Simulation summary

monoclinic Cu2Se2Te [C2] by r²SCAN+rVV10 => ΔEf -0.08 eV/atom
tetragonal GaLiSe2 [P4_12_12] by r²SCAN+rVV10 => ΔEf -0.99 eV/atom
hexagonal AlFe3HfSc [P6_3mc] by r2SCAN => ΔEf -0.30 eV/atom
hexagonal C4NTi4W [P6_3/mmc] by r2SCAN => ΔEf -1.04 eV/atom
rhombohedral CaGeN2 [R-3m] by HSE06 => ΔEf -0.34 eV/atom
tetragonal BeCdTe2 [P-4m2] by r2SCAN => ΔEf -0.46 eV/atom
cubic CoO4V2 [Fd-3m] by r2SCAN => ΔEf -2.26 eV/atom
Ca18Ac9P8NBr36 [P3m1] by r2SCAN => ΔEf -2.12 eV/atom